cubic InAl3As4 [P-43m, no. 215], interstitial Zn atom, an ordered alloy by hybrid DFT (HSE06) => nearest-neighbour distance dNN of Zn (neighbour: As), charge +2 2.46 Å, nearest-neighbour distance dNN of Zn (neighbour: Al), charge 0 2.58 Å